Calculated properties

| crystal | space group | system | theory | result |
|---|---|---|---|---|
| MgYCuAs2 (magnesium yttrium copper arsenide) | P3m1, #156 | - | PBEsol | Hill shear modulus 42.77 GPa; Hill Young's modulus EH 108.1 GPa; C11 151.5 GPa; C12 48.07 GPa; C13 46.52 GPa; C33 108.9 GPa |
| NbAlCo4 intermetallic | Pmma, #51 | 2 + 2 superlattice | PET-OMat-S (machine-learned potential) | Hill shear modulus 73.01 GPa; Hill Young's modulus EH 193.4 GPa; νH 0.325; aggregate compressional wave velocity VP 5.932 km s⁻¹; polycrystalline shear wave velocity 3.022 km s⁻¹; Debye temperature derived from elastic moduli 436.6 K |
| MnRuAs2P2 | P2/m, #10 | 1 + 1 superlattice | PET-OMat-S (machine-learned potential) | Hill shear modulus 97.37 GPa; Hill Young's modulus EH 244.3 GPa; maximum zone-centre phonon frequency ω_max of the modelled cell 409.4 cm^-1; νH 0.255; aggregate compressional wave velocity VP 6.647 km s⁻¹; polycrystalline shear wave velocity 3.813 km s⁻¹ |
| TaVSi4 (tantalum vanadium silicide) | P4/mmm, #123 | 1 + 1 superlattice | MACE-MPA-0 (machine-learned potential) | Hill shear modulus 110.2 GPa; Hill Young's modulus EH 280.0 GPa; νH 0.271 |